DFT results

HBr adsorbed on α-cristobalite SiO2(101) with 2.4 OSiMe3 and 2.4 OH per nm², coverage 0.61 per nm², intact by r²SCAN+rVV10 (remark: one of several forms of this termination) => surface distortion energy 0.10 eV, molecular deformation energy on adsorption 0.02 eV, interaction energy of the deformed adsorbate and surface -0.57 eV, nonlocal dispersion component of E_ads -0.19 eV, ΔE_ZPE on adsorption 0.05 eV, highest adsorbate harmonic frequency 2206 1/cm
GeH2 on hydroxylated α-Al2O3(0001) with 15.3 bridging OH per nm², molecular adsorption, coverage 0.73 nm⁻² by r²SCAN+rVV10 => surface distortion energy 0.25 eV, molecular deformation energy on adsorption 0.00 eV, interaction energy of the deformed adsorbate and surface -1.90 eV, nonlocal dispersion component of E_ads -0.21 eV, ΔE_ZPE on adsorption 0.11 eV, highest adsorbate harmonic frequency 1836 1/cm